Calculated properties

Formula  System  Method  Remark  Result
free-standing HfO<sub>2</sub> slab (parent phase: antipolar orthorhombic Pbca, orientation: (011), cation layers: 5)  indexed on a 10.0 × 5.2 × 5.0 Å cell, bare  one-shot HSE06 on r2SCAN+rVV10 orbitals and geometries  not checked against measurements; it may have no barrier to the lower form; only metastable; the k-mesh can miss a band edge  depth of the bulk conduction band minimum below the mean vacuum level of the two faces 1.69 eV
isolated ZrO<sub>2</sub>(111) slab of 4 cation planes built from the cubic P-43m phase  bare, held to its symmetry  HSE06 on r2SCAN+rVV10 geometries  not checked against measurements; keeps its phase only while its symmetry is held; the k-mesh can miss a band edge  electron affinity from the bulk band edge for the surface with the higher vacuum level 2.55 eV; EA (bulk band edge, lower-vacuum-level surface) 2.49 eV
free-standing (111) slab of monoclinic (P21/c) Hf<sub>0.5</sub>Zr<sub>0.5</sub>O<sub>2</sub> with 8 cation layers  Hf and Zr in alternate planes, with 4 H2O taken up on each face per 49 Å² cell  one-shot HSE06 on r2SCAN+rVV10 orbitals and geometries  not checked against measurements; sensitive to the arrangement of H; the k-mesh can miss a band edge  electron affinity from the bulk band edge for the surface with the higher vacuum level 1.72 eV; EA (bulk band edge, lower-vacuum-level surface) 1.59 eV